Within r2SCAN, an H that isn't a hydroxyl's at an O vacancy holding one H (charge 0; with one electron trapped on metals) in In-Zn-O in the amorphous phase (In:Zn at. ratio 1:3) (remark: not checked against measurements; a learned potential made the glass; such forms are almost never the stable ones; most sites may ionize in a larger cell; some sites aren't minima in HSE06) is found to have an average isotropic ¹H HFCC for 4 sites of 74 MHz, a minimum isotropic ¹H HFCC across 4 sites of 9.0 MHz, a ¹H Fermi contact hyperfine coupling (highest of 4 sites) of 163 MHz and a ¹H isotropic hyperfine coupling (A_iso) scatter (1σ, N = 4 sites) of 75 MHz.